{"formula": "free-standing (112)-oriented anatase TiO2 film (I41/amd, 6 cation layers thick)", "case": "pristine surfaces, 2D lattice optimized, areas of the initial as-cut cell", "xc": "one-shot HSE06 on r2SCAN+rVV10 orbitals and geometries", "remark": "not checked against measurements; the k-mesh can miss a band edge", "E_vac − E_VBM averaged over both surfaces [eV]": 8.88}
{"formula": "interstitial H in amorphous In-Ga-O with an In/Ga atomic ratio of 1/5", "case": "5-site average, local environment 1 In + 1 Ga", "xc": "HSE06", "remark": "a learned potential made the glass; probably too shallow; leaves out levels buried in the valence band", "EKS − E_CBM for the occupied H level, q = -1 [eV]": -2.77}
{"formula": "amorphous In-Ga-Zn oxide (In:Ga:Zn = 3:1:1)", "case": "O atom (bonded to 4 In; 3.32 Å from the defect) at interstitial H (charge -1; as a hydroxyl; nearest metals In at 2.7 Å, In at 2.7 Å, In at 3.0 Å, In at 3.3 Å and In at 3.5 Å)", "xc": "r2SCAN", "remark": "such values missed their lab check; a learned potential made the glass; it may ionize in a larger cell; metals trap two of the electrons, and in HSE06 such forms are almost never as stable as charge +1", "¹⁷O quadrupole coupling C_Q (eQV_zz/h) [MHz]": 3.15, "quadrupolar asymmetry parameter ηQ": 0.76}
{"formula": "O_i in a supercell of m-HfO2(010) between TiN(001) electrode slabs", "case": "interface 1, 6.4 Å between the defect and the outermost electrode plane, in m-phase HfO2, 9.4·10¹³ cm⁻²", "xc": "r2SCAN", "remark": "one site in one model; the defect moves or rebonds away from this site; includes another atom's leaving its site; includes a wider rearrangement of the stack; a lone defect's would differ; only one void was searched; not checked against measurements", "E_form (EF = electrode Fermi level, μ referenced to molecular O2) [eV]": -5.77}
{"formula": "Mo(110) bearing 5.4 terrace Cl per nm²", "case": "etch step *MoCl4 + *Cl → MoCl5(g) (the Mo is an adatom, and takes Cl from the terrace), A = 1.12 nm² per surface cell", "xc": "transition-state theory on rev-vdW-DF2//r2SCAN+rVV10", "remark": "not checked against measurements; the products lie above the transition state", "log10 of the barrier-crossing rate constant in s⁻¹ at 25 °C": -0.2, "log10 of the barrier-crossing rate constant in s⁻¹ at 250 °C": 5.4, "log10 of the barrier-crossing rate constant in s⁻¹ at 600 °C": 8.4}
{"formula": "hydroxylated monoclinic HfO2(-111), with 2.3 terminal OH and 2.3 bridging OH per nm²", "case": "band of the Hf-O stretch of OH bonded to Hf and Zn (mixed with the skeletal bend at Zn bonded to C and two O; one mode per cell) at the reacting site after the step O-H* + ZnEt2 → O-ZnEt* + C2H6, 1.3 nm² cell", "xc": "r2SCAN+rVV10", "remark": "not checked against measurements; the product may have lower forms", "per-cell infrared absorption intensity for light polarized normal to the surface [km/mol]": 17}
{"formula": "electron-attachment-induced cleavage of vapor-phase IrBr(CO) into neutral Ir(CO) and the atomic bromine anion", "xc": "r2SCAN-D4//ωB97X-D3(BJ)", "remark": "not checked against measurements", "thermodynamic threshold energy at 0 K [eV]": -0.33}
{"formula": "a-In–Ga–Zn–O with cation ratio In:Ga:Zn = 1:3:2", "case": "O atom (bonded to 1 In and 2 Zn; 3.47 Å from the defect) at an O vacancy holding one H (charge +1; as H on metal; the missing O was bonded to 1 In and 2 Ga; nearest metals Ga at 1.9 Å, Ga at 1.9 Å, In at 2.7 Å, Zn at 3.4 Å and In at 3.5 Å)", "xc": "LAK on r2SCAN geometries", "remark": "such values missed their lab check; a learned potential made the glass", "¹⁷O quadrupole coupling C_Q (eQV_zz/h) [MHz]": 5.90}
{"formula": "reaction Ni(iPr-dad)2(g) + 2 SiH4(g) → NiSi2(s) + 8/3 CH3C(CH2)NH2(g) + 4/3 CH2CNH(g) + 8/3 C2H4(g) + 10/3 H2(g)", "case": "iPr-dad: 1,4-diisopropyl-1,4-diazabutadiene", "xc": "ωB97M-V with measured sublimation enthalpies and rev-vdW-DF2's formation energy of the solid", "remark": "this method missed its lab check", "ΔH_rxn(298 K) [eV]": 2.49}
{"formula": "a shorted capacitor of polar (Pca21) ZrO2 (001) between SrO-ended SrVO3(001) electrodes", "case": "8 cation planes thick, cubic perovskite SrVO3 strained to fit the film, abrupt single-domain model, polarization counted from cubic fluorite", "xc": "r2SCAN+rVV10", "remark": "not checked against measurements", "average out-of-plane polar cation–anion displacement in the bulk [angstrom]": 0.29}
{"formula": "a-InGaZnO4", "case": "O atom (bonded to 1 In, 1 Ga and 1 Zn; to 1 In, 1 Ga and 2 Zn without the defect; 3.66 Å from the defect) at an O vacancy (charge +2; the missing O was bonded to 1 Ga and 2 Zn; nearest metals Zn at 1.9 Å, Ga at 2.1 Å, Zn at 2.6 Å, Zn at 2.8 Å and Zn at 3.3 Å)", "xc": "HSE06 on r2SCAN geometries", "remark": "such values missed their lab check; a learned potential made the glass", "¹⁷O quadrupole coupling C_Q (eQV_zz/h) [MHz]": 3.65}
{"formula": "amorphous Si3N4 with 4.3 NH2 and 4.3 NH per nm²", "case": "reaction Ru(tmm)(CO)3 → Ru(tmm)(CO)2* + CO (Ru(tmm)(CO)3 = tricarbonyl(trimethylenemethane)ruthenium) at a full inhibitor layer of acetic acid (bound by AcOH + NH2* → C2H3O2* + NH3; 4.3 per nm²), 1.16 nm² cell, gas at 10 Pa", "xc": "transition-state theory on ωB97M-V//r2SCAN+rVV10", "remark": "not checked against measurements; a spectator ligand has slipped on or left its metal; from a constrained structure, not a true saddle; its edge-sharing tetrahedra may be unusually reactive; one patch of a glass that a learned potential made; the constraint may raise the top; the slab has a lower form; the true top may be higher; with estimated vibrations", "log10 k_fwd (k_fwd in s⁻¹, adsorbed reactant) at 250 °C": -7.0}
{"formula": "reaction Ir(acac)(CO)2* → Ir(acac)(CO)* + CO* on Si-terminated IrSi(011) (axes b < a < c)", "case": "acac: acetylacetonate", "xc": "r2SCAN+rVV10//rev-vdW-DF2", "remark": "this method puts whole depositions too far uphill", "reaction energy relative to isolated adsorbed species, without coadsorbate interactions [eV]": -1.09}
{"formula": "4H-SiC", "sg": "#186", "case": "H substitutional on C, 4H, C k site, +1 charge state, off-center H, free-carrier scattering neglected, directionally averaged", "xc": "r2SCAN + T-matrix and Boltzmann transport", "remark": "this method missed its lab check on dopants that give free carriers; the defect's scattering is probably a little low", "critical defect concentration for a 10% drop in κL at 300 K [cm^-3]": 1.4e+18, "critical defect concentration for a 50% drop in κL at 300 K [cm^-3]": 2.7e+19}
{"formula": "O atom loss from gaseous CrOCl2 to form CrCl2", "xc": "CCSD(T)//ωB97X-D3(BJ)", "remark": "not checked against measurements; some of this molecule's thresholds have a large triples correction", "BDE(0 K) [eV]": 5.01}
{"formula": "Al2O3 (amorphous)", "case": "reaction Al-O + CH3OH → Al-OCH3 + H-O of one molecule with one Al-O bond, transition state at one 2.08 Å bond chosen for its low TS energy, attacked Al coordinated by 5 O, leaving O by 3 Al at 88° and 125° to that bond", "xc": "r2SCAN+rVV10", "remark": "a learned potential made the glass; other bonds change too; the attacked bond doesn't fully break; a higher saddle may lie on the way", "net atomic charge on the attacked Al (Bader) [e]": 2.51, "net Bader charge on the departing O [e]": -1.57, "Bader charge on the O atom of the molecule [e]": -1.36, "Bader charge on the transferred H atom [e]": 0.61}